Si–Si bond rupture in aqueous medium with OH⁻ as the etching species (silicon represented by the cluster SiH(SiH3)2–SiH3), extra explicit waters: 6, etchant: 1 M, mechanism: associative; ωB97M-V/C-PCM//B3LYP-D4 (remark: this method missed its lab check); activation free energy at 25 °C (largest rise from the reactants or any earlier minimum) 63.0 kJ/mol; log10 of the per-bond transition state theory rate in s⁻¹ at 25 °C in 1 M etchant 1.8
a-InGaZnO (In:Ga:Zn = 1:4:1), Ga atom (neighbours O at 1.80, 1.83 and 1.93 Å; H at 1.62 Å; nearest metal Ga at 3.08 Å; 1.62 Å from the defect) at an O vacancy holding one H (charge +1; as H on metal; the missing O was bonded to 1 In, 2 Ga and 1 Zn; nearest metals Ga at 1.8 Å, Zn at 2.1 Å, Ga at 2.3 Å, In at 2.4 Å and Ga at 3.5 Å); r2SCAN ΔSCF (remark: not checked against measurements; a learned potential made the glass; without the cell's charged background, about 0.2 eV higher per unit of positive charge); Ga 2p binding energy relative to the average for gallium in the defect-free film 0.23 eV